Simulation summary

We ran r2SCAN with independent particles and G0W0's gap on tetragonal Si2BP (I-42d) and found that its polarization-dependent absorption edge shift is 0.34 eV, its independent-particle electronic dielectric constant is 9.61, its photovoltaic efficiency limit for an absorber thickness of 500 nm is 1.9 % and its linear absorption coefficient at a wavelength of 589 nm is 0.02 per μm.
When a (100)-oriented monoclinic CdH4P2O4 surface (C2/c) is calculated with r2SCAN+rVV10, the IP is 6.3 eV.
We ran Boltzmann equation in the hybrid HSE06 on orthorhombic LaSbO4 (Pbcn) (temperature: 300) and found that its direction-averaged lattice thermal conductivity κ_lat at room temperature from the HSE06 phonon BTE is 3.52 W m-1 K-1, its lattice thermal conductivity along the least conductive direction at room temperature (BTE, HSE06) is 2.44 W m-1 K-1, its highest-to-lowest directional ratio of lattice thermal conductivity κl at room temperature obtained by solving the BTE with HSE06 is 1.74, its average fractional linewidth Γ/ω at room temperature from the HSE06 phonon BTE is 1.73 % and its relative weight of the Wigner coherence term in κ_lat at room temperature (BTE with the HSE06 hybrid functional) is 9.68 %.
When tetragonal LaSr3Si8 (P-4m2) is calculated with r²SCAN, the average volume per atom is 23 Å3/atom.
We ran r²SCAN on orthorhombic CuCo3Y4 (Pmm2) and found that its bulk modulus K is 68 GPa.
When tetragonal AlAg2BS4 (I-4) is calculated with r²SCAN, the total magnetic moment per atom is 0.0 μB per atom.
We ran r²SCAN on Ti2Nd2O7 pyrochlore (remark: 4f moments left out) and found that its total magnetic moment per atom is 0.0 μB per atom.
We ran r²SCAN on tetragonal In6Tl2PdHo2 (P4/mmm) and found that its ΔEf is -0.5 eV atom⁻¹.
When a (0001)-oriented rhombohedral Sc2Te3 surface (R-3c) is calculated with r²SCAN, the IP is 5.8 eV.
We ran r2SCAN+rVV10 on the (010) surface of La3AgO (Cmcm) and found that its electron work function is 2.9 eV.
When orthorhombic GaMnO3F (Imma) is calculated with r2SCAN, with a whole hole, the absorption cross-section at the first O K-edge peak with a full core hole is 0.726 Mb, the position of the first O K-edge XANES peak (full core hole) is 529.91 eV, the position of the first maximum in the first derivative of the full-core-hole O K-edge XAS spectrum is 529.4 eV and the O K-edge XAS energy at maximum intensity, E_max (FCH) is 542.6 eV.
When CrVO4-type VPO4 (Cmcm) is calculated with Boltzmann equation in the hybrid HSE06, the relative weight of the Wigner coherence term in κ_lat at room temperature (BTE with the HSE06 hybrid functional) is 1.13 % and the average fractional linewidth Γ/ω at room temperature from the HSE06 phonon BTE is 0.91 %.